Calculated properties

r2SCAN gives the CaLaCu4 (121) surface (Imm2, orthorhombic) a surface energy σ of 0.9 J/m^2.

r2SCAN gives the BiSc2SbO6 (02-21) surface (R3, rhombohedral) a surface energy σ of 1.0 J/m^2.

r2SCAN gives the ordered K0.5Li0.5Ba0.5Ca0.5H3 (210) surface (F-43m, cubic) a surface energy σ of 0.4 J/m^2.

r2SCAN+rVV10 gives the (210) surface of MgIn2Se4 (Fd-3m) a surface energy σ of 0.6 J/m^2.